According to SevenNet-l3i5 (machine-learned potential), ScInGa2Se6 [P-3m1] has a ΔHf of -0.7 eV atom⁻¹.

At the DFT (r2SCAN) level, WHf3O8 [C2/m] shows a ΔHf of -3.3 eV atom⁻¹.

At the WC level, TiSi3C4 [P3m1] (remark: doubtful: it includes the strain energy of another functional's geometry) shows a ΔHf of -0.2 eV atom⁻¹.

According to DFT (LDA), NaAgSe [P4/nmm] has a ΔHf of -0.6 eV atom⁻¹.

According to DFT (PBE), Sr2BiTaO6 [Pmm2] (remark: doubtful: it includes the strain energy of another functional's geometry) has a ΔHf of -2.4 eV atom⁻¹.

At the TPSS level, CdPbSTe [R3m] shows a ΔHf of -0.4 eV atom⁻¹.

At the DFT (PBE) level, AlB4As5 [R3m] (remark: doubtful: it includes the strain energy of another functional's geometry) shows a ΔHf of 0.1 eV atom⁻¹.

At the LAK level, In3P2As [Cm] (remark: doubtful: it includes the strain energy of another functional's geometry) shows a ΔHf of -0.4 eV atom⁻¹.